crystal; space group; functional; result
Ni8Zn; I4/mmm; r2SCAN; "density 9.22 g/cc; ΔE vs. competing phases 22 meV atom⁻¹; cohesive energy (E_coh) 4.33 eV/atom; density of states at the Fermi level 1.10 per eV per atom"
Mn2HF3; P21; r²SCAN+U; "density 3.72 g/cc; ΔE vs. competing phases 30 meV atom⁻¹"